formula; space group; method; density [g/cm3]; mean NN distance [Å]; cell parameter a [Å]; cell length b [Å]; unit-cell edge length c [Å]; avg. NN distance at the Cu site (12 neighbors) [Å]; lab value
CuAl intermetallic; Pmmn; PBEsol; 5.689; 2.503; 2.809; 3.658; 5.142; 2.648; CuAl (η, C2/m): density = 5.31 g/cm³